Calculated properties

Compound & Case & Functional & Remark & Result \\
\hline
clean W(100) surface & one impact of a neutral 8 eV He atom, incident along the normal, on a line that passes 1.27 Å from W at the top and 1.01 Å from W 1.5 Å below the top, slab at 0 K, depths below the host's highest atom, negative above it & r2SCAN molecular dynamics & one trajectory, not a mean & potential energy change ΔV at 19.6 fs along the trajectory 4.37 eV; potential energy change ΔV at 24.9 fs along the trajectory 4.85 eV; potential energy change ΔV at 34.2 fs along the trajectory 2.41 eV; potential energy change ΔV at 41.9 fs along the trajectory 0.98 eV; potential energy change ΔV at 49 fs along the trajectory 0.41 eV; potential energy change ΔV at 55.8 fs along the trajectory 0.25 eV \\
Si(100)-(2×1), with one H on each dimer atom & recoil ejection of H from the surface, kick 25° from the outward normal at a random open azimuth to the H atom, which has 1 H-Si bond to the surface and is outermost, 1.18 nm² cell at 0 K, one trajectory after a recoil of 3.866 eV & r2SCAN molecular dynamics & - & potential energy change ΔV at 2.46 fs along the trajectory 1.28 eV; potential energy change ΔV at 5.25 fs along the trajectory 2.57 eV; potential energy change ΔV at 10.78 fs along the trajectory 3.23 eV; potential energy change ΔV at 18.32 fs along the trajectory 3.45 eV; potential energy change ΔV at 27.14 fs along the trajectory 3.52 eV \\
(10-10) surface of β-Si3N4 bearing 4.5 NH2 and 4.5 NH per nm² & recoil ejection of Si(NH2) from the surface, kick along the outward normal to the group Si(NH2) as a whole, which has 3 Si-N bonds to the surface and whose Si lies 2.23 Å below the highest atom, 1.32 nm² cell at 0 K, one trajectory after a recoil of 18.95 eV & r2SCAN molecular dynamics & - & potential energy change ΔV at 5.92 fs along the trajectory 2.28 eV; potential energy change ΔV at 11.97 fs along the trajectory 6.07 eV; potential energy change ΔV at 19.59 fs along the trajectory 9.94 eV; potential energy change ΔV at 29.4 fs along the trajectory 12.27 eV; potential energy change ΔV at 40.43 fs along the trajectory 13.02 eV; potential energy change ΔV at 52.43 fs along the trajectory 12.86 eV \\
graphite (0001) & one impact of a neutral 42 eV Ar atom, incident along the normal, aimed at a point 0.1 Å from the middle of the widest gap between the top atoms, on a line that passes 1.32 Å from C at the top and 1.36 Å from C at the top, slab at 0 K, depths below the host's highest atom, negative above it & r2SCAN molecular dynamics & the total energy wasn't well conserved; one trajectory, not a mean & potential energy change ΔV at 57.5 fs along the trajectory 16.20 eV; potential energy change ΔV at 73.4 fs along the trajectory 21.25 eV; potential energy change ΔV at 88.4 fs along the trajectory 20.76 eV; potential energy change ΔV at 101.1 fs along the trajectory 25.18 eV; potential energy change ΔV at 141.9 fs along the trajectory 9.73 eV; potential energy change ΔV at 348.2 fs along the trajectory 13.32 eV \\
Si0.5Ge0.5(100)-(2×1), with one H on each dimer atom, then modified (H replaced by F: 3.3 per nm²) & recoil ejection of SiF from the surface, kick along the outward normal to the group SiF as a whole, which has 3 Si-Ge bonds to the surface and whose Si lies 1.52 Å below the highest atom, 1.22 nm² cell at 0 K, one trajectory after a recoil of 7.502 eV & r2SCAN molecular dynamics & - & potential energy change ΔV at 107.8 fs along the trajectory 5.70 eV; potential energy change ΔV at 134.8 fs along the trajectory 5.99 eV; potential energy change ΔV at 166.3 fs along the trajectory 6.13 eV \\
bare Pt(111) & one impact of a neutral 4 eV Xe atom, incident at 45° from the normal, on a line that passes 1.84 Å from Pt at the top and 1.91 Å from Pt at the top, slab at 0 K, depths below the host's highest atom, negative above it & r2SCAN molecular dynamics & one trajectory, not a mean & potential energy change ΔV at 142.7 fs along the trajectory 1.42 eV; potential energy change ΔV at 172.7 fs along the trajectory 1.16 eV; potential energy change ΔV at 244.7 fs along the trajectory 0.92 eV; potential energy change ΔV at 316.7 fs along the trajectory 0.75 eV; potential energy change ΔV at 388.7 fs along the trajectory 0.39 eV; potential energy change ΔV at 460.7 fs along the trajectory 0.65 eV \\
hydroxylated monoclinic HfO2(-111), with 2.3 terminal OH and 2.3 bridging OH per nm² & recoil ejection of OH from the surface, kick along the outward normal to the group OH as a whole, which has 1 O-Hf bond to the surface and whose O lies 0.57 Å below the highest atom, 1.31 nm² cell at 0 K, one trajectory after a recoil of 6.542 eV & r2SCAN molecular dynamics & - & potential energy change ΔV at 67.34 fs along the trajectory 5.20 eV \\
GaN(0001), with three Cl for every four top Ga atoms & one impact of a neutral 25 eV Ne atom, incident along the normal, on a line that passes 1.42 Å from Cl 1.8 Å above the top and 0.16 Å from Ga 0.1 Å below the top, slab at 0 K, depths below the host's highest atom, negative above it & r2SCAN molecular dynamics & one trajectory, not a mean & potential energy change ΔV at 145.8 fs along the trajectory 8.94 eV; potential energy change ΔV at 270.8 fs along the trajectory 7.32 eV \\
monolayer MoS2 & one impact of a neutral 15 eV Ar atom, incident along the normal, aimed at a point 0.1 Å from the middle of the widest gap between the top atoms, on a line that passes 1.73 Å from S at the top and 1.87 Å from S at the top, slab at 0 K, depths below the host's highest atom, negative above it & r2SCAN molecular dynamics & one trajectory, not a mean & potential energy change ΔV at 78.1 fs along the trajectory 9.63 eV; potential energy change ΔV at 93.9 fs along the trajectory 7.07 eV; potential energy change ΔV at 106.7 fs along the trajectory 5.74 eV; potential energy change ΔV at 119.1 fs along the trajectory 6.14 eV; potential energy change ΔV at 161.2 fs along the trajectory 4.11 eV \\
TiN (100) (bare starting surface, added fluorine coverage 8.4 nm⁻²) & recoil ejection of F from the surface, kick along the outward normal to the F atom, which has 1 F-Ti bond to the surface and is outermost, 0.71 nm² cell at 0 K, one trajectory after a recoil of 6.553 eV & r2SCAN molecular dynamics & - & potential energy change ΔV at 6.92 fs along the trajectory 1.60 eV; potential energy change ΔV at 15.3 fs along the trajectory 3.32 eV; potential energy change ΔV at 24.01 fs along the trajectory 4.35 eV; potential energy change ΔV at 36.91 fs along the trajectory 5.08 eV; potential energy change ΔV at 52.22 fs along the trajectory 5.40 eV \\
bare Ru(0001) & recoil ejection of Ru from the surface, kick along the outward normal to the Ru atom, which has 9 Ru-Ru bonds to the surface and is outermost, 0.76 nm² cell at 0 K, one trajectory after a recoil of 8.643 eV & r2SCAN molecular dynamics & - & potential energy change ΔV at 14.32 fs along the trajectory 1.03 eV; potential energy change ΔV at 26.45 fs along the trajectory 2.02 eV; potential energy change ΔV at 42.33 fs along the trajectory 3.34 eV; potential energy change ΔV at 60.51 fs along the trajectory 4.81 eV; potential energy change ΔV at 78.39 fs along the trajectory 5.94 eV; potential energy change ΔV at 104.54 fs along the trajectory 6.88 eV \\
amorphous SiO2 with 4.1 Si-CH3 per nm² & one impact of a neutral 25 eV Ar atom, incident along the normal, aimed at a point 0.1 Å from the highest Si atom, on a line that passes 1.28 Å from H 1.7 Å above the top and 1.40 Å from C 0.8 Å above the top, slab at 0 K, depths below the host's highest atom, negative above it & r2SCAN molecular dynamics & the total energy wasn't well conserved; one trajectory, not a mean; a learned potential made the glass & potential energy change ΔV at 37.2 fs along the trajectory 13.15 eV; potential energy change ΔV at 54.2 fs along the trajectory 11.79 eV; potential energy change ΔV at 70.6 fs along the trajectory 11.29 eV; potential energy change ΔV at 85.6 fs along the trajectory 11.70 eV; potential energy change ΔV at 116 fs along the trajectory 12.51 eV; potential energy change ΔV at 130.8 fs along the trajectory 10.46 eV \\